DFT-LDA run on parkerite-type Pd3Bi2Se2 finished: DOS near E_F (about ±0.4 eV) = 0.348 states/eV per atom
DFT (PBEsol) run on Zn2SiGeN4 in Pc finished: mass density = 5.531 g/cm^3, mean nearest-neighbour distance = 1.845 angstrom, lattice parameter a = 5.110 angstrom, lattice parameter b = 6.331 angstrom, c-axis length = 5.337 angstrom, conventional unit-cell parameter β = 90.02 °
DFT (PBEsol) run on zinc-blende copper(I) bromide, manganese incorporated on the copper sublattice, 1 in 16 finished: lattice parameter a = 5.640 angstrom, average of the 4 shortest interatomic distances from the doping site = 2.514 angstrom, relative variation of the volume per atom = 1.678 %
PET-OMat-S (machine-learned potential) run on monoclinic SnGeSb2Te5 in #8, neutral tellurium interstitial, 36-atom cell, from the pure elements finished: energy of formation = 0.44 eV
DFT (PBEsol) run on orthorhombic In3PAs2 in #44, (100) slab, 4.3 Å film finished: mean nearest-neighbour distance = 2.528 angstrom, film thickness (nucleus to nucleus) = 2.793 angstrom, shortest interatomic contact = 2.484 angstrom
DFT (PBEsol) run on trigonal Ru3Ti2Al in #164 finished: volume = 13.8 A^3/atom
DFT (PBE) run on Ge2AsP, silicon incorporated on the arsenic sublattice (site 3 of 3) in a sheet, 11.1% Si (remark: doubtful) finished: E_vac − E_VBM = 5.37 eV
DFT (PBE) run on orthorhombic manganese phosphide, (001) slab, 11.7 Å film finished: work function = 4.93 eV